Q: What does PET-OMAD-S (machine-learned potential) give for cesium strontium tin sulfide (Cs₂SrSn₂S₄) [No. 12]?
A: The shear modulus (VRH average) is 7.82 GPa, the aggregate Young's modulus Y (VRH) is 21.00 GPa, the Poisson's ratio (Hill) is 0.343, the longitudinal sound velocity vl (polycrystalline) is 2.765 km/s, the aggregate shear-wave velocity VS is 1.353 km/s and the elastic Debye temperature θD is 143.9 K.

Task: estimate the MACE-MPA-0 (machine-learned potential) result for Sn₂FeSr₂BaO₉ [No. 164].
Answer: shear modulus (VRH average) 64.97 GPa, aggregate Young's modulus Y (VRH) 165.9 GPa, elastic tensor component C11 214.7 GPa, elastic tensor component C12 88.17 GPa, elastic tensor component C13 75.65 GPa and elastic tensor component C33 207.6 GPa

Q: What does PET-OMAD-S (machine-learned potential) give for TiHf₂Zr₃Ge₂P [No. 38]?
A: The shear modulus (VRH average) is 72.96 GPa, the aggregate Young's modulus Y (VRH) is 183.3 GPa, the highest Γ-point phonon frequency of the simulation cell is 404.6 cm-1, the mixing energy relative to Zr₃Ti₃Ge₂P and Zr₃Hf₃Ge₂P in the P6̄2m structure is 6.749 meV atom⁻¹, the Poisson's ratio (Hill) is 0.256 and the longitudinal sound velocity vl (polycrystalline) is 5.071 km/s.

Task: estimate the PET-MAD-S 1.6 (machine-learned potential) result for intermetallic Mg₃PdGa [No. 59].
Answer: shear modulus (VRH average) 28.48 GPa, aggregate Young's modulus Y (VRH) 74.27 GPa, Poisson's ratio (Hill) 0.304, longitudinal sound velocity vl (polycrystalline) 4.786 km/s, aggregate shear-wave velocity VS 2.540 km/s and elastic Debye temperature θD 318.2 K

Task: estimate the SevenNet-l3i5 (machine-learned potential) result for intermetallic Ru₃Ir₂Ni [No. 156].
Answer: shear modulus (VRH average) 80.81 GPa, aggregate Young's modulus Y (VRH) 220.5 GPa, elastic tensor component C11 405.6 GPa, elastic tensor component C12 234.3 GPa, elastic tensor component C13 195.0 GPa and elastic tensor component C33 381.3 GPa

Task: estimate the Stillinger-Weber (force field) result for ordered Hg₀.₄Zn₀.₆Se₀.₄Te₀.₆ [No. 160].
Answer: shear modulus (VRH average) 20.53 GPa, aggregate Young's modulus Y (VRH) 54.54 GPa, elastic tensor component C11 79.53 GPa, elastic tensor component C12 38.59 GPa, elastic tensor component C13 37.79 GPa and elastic tensor component C33 89.45 GPa

Task: estimate the SevenNet-l3i5 (machine-learned potential) result for Lu2Cu2Co2AsP3 [C2].
Answer: shear modulus (VRH average) 38.68 GPa, aggregate Young's modulus Y (VRH) 105.5 GPa, highest Γ-point phonon frequency of the simulation cell 386.2 cm-1, mixing energy relative to LuCuCoP₂ and LuCuCoAs₂ in the I4̄m2 structure 0.696 meV atom⁻¹, Poisson's ratio (Hill) 0.364 and longitudinal sound velocity vl (polycrystalline) 4.556 km/s

Q: What does MACE-MPA-0 (machine-learned potential) give for intermetallic CrCo₃Rh₅ [No. 44]?
A: The shear modulus (VRH average) is 123.2 GPa, the aggregate Young's modulus Y (VRH) is 313.5 GPa, the highest Γ-point phonon frequency of the simulation cell is 216.0 cm-1, the mixing energy relative to CrRh₈ and CrCo₈ in the I4/mmm structure is 45.55 meV atom⁻¹, the Poisson's ratio (Hill) is 0.272 and the longitudinal sound velocity vl (polycrystalline) is 6.108 km/s.

Task: estimate the MACE-MPA-0 (machine-learned potential) result for Ta2NiSi2 [C2/m].
Answer: shear modulus (VRH average) 137.4 GPa, aggregate Young's modulus Y (VRH) 344.5 GPa, Poisson's ratio (Hill) 0.254, longitudinal sound velocity vl (polycrystalline) 6.060 km/s, aggregate shear-wave velocity VS 3.480 km/s and elastic Debye temperature θD 477.9 K

Q: What does PET-OMat-S (machine-learned potential) give for intermetallic BaIrAl₄ [No. 51]?
A: The shear modulus (VRH average) is 45.39 GPa, the aggregate Young's modulus Y (VRH) is 109.7 GPa, the highest Γ-point phonon frequency of the simulation cell is 463.3 cm-1, the Poisson's ratio (Hill) is 0.208, the longitudinal sound velocity vl (polycrystalline) is 4.698 km/s and the aggregate shear-wave velocity VS is 2.852 km/s.

Q: What does MACE-MPA-0 (machine-learned potential) give for titanium platinum nickel germanide (Ti₃Pt₂NiGe₃) [No. 44]?
A: The shear modulus (VRH average) is 54.99 GPa, the aggregate Young's modulus Y (VRH) is 147.3 GPa, the Poisson's ratio (Hill) is 0.339, the longitudinal sound velocity vl (polycrystalline) is 5.094 km/s, the aggregate shear-wave velocity VS is 2.513 km/s and the elastic Debye temperature θD is 325.6 K.

Q: What does SevenNet-l3i5 (machine-learned potential) give for HgCd₂S₂Te [No. 119]?
A: The shear modulus (VRH average) is 13.13 GPa, the aggregate Young's modulus Y (VRH) is 35.85 GPa, the elastic tensor component C11 is 67.08 GPa, the elastic tensor component C12 is 28.69 GPa, the elastic tensor component C13 is 38.97 GPa and the elastic tensor component C33 is 51.45 GPa.